Calculated properties

Task: estimate the DFT (r2SCAN) result for NiCd2Zn3O6 in R3.
Answer: density 6.102 g/cm³, mean distance to the nearest neighbour 1.996 Å, lattice constant a 5.738 Å, lattice constant c 16.48 Å and mean distance from the Ni site to its 4 nearest neighbours 1.952 Å